According to r²SCAN, As incorporated on the Si sublattice (4-fold site) in monoclinic NiCaSi₂ in No. 15 (site fraction 1/16) has an energy of substitution of 0.0 eV.
According to rVV10, PdIn in Pm-3m has a DOS near EF (about ±0.4 eV) of 0.383 states/eV per atom.